Calculated properties

Br1 Ca4 Cl1 H6 in C2/m, #12, +0.75% equibiaxial strain in (010) by DFT-PBEsol -> min. optical phonon freq. at Γ (imag. as negative) 96.62 1/cm, average high-frequency dielectric constant 5.028, zero-frequency electronic refractive index (directional average) 2.242